DFT results

amorphous phase of InGaZnO4 (270 K/ps quench), O atom (bonded to 4 Zn; 3.75 Å from the defect) at an O vacancy holding two H (charge 0; as two H on metals; the missing O was bonded to 1 In, 1 Ga and 2 Zn; nearest metals Ga at 1.9 Å, Zn at 2.1 Å, Zn at 3.1 Å, In at 3.3 Å and In at 3.4 Å)
functional: r2SCAN
remark: not checked against measurements; a learned potential made the glass; includes a lasting rearrangement of the glass; with the core hole its sign may differ
initial-state O 1s binding-energy shift (relative to its element's mean in the defect-free film): -0.04 eV
initial-state O 1s binding-energy shift (relative to the same atom without the defect): -0.48 eV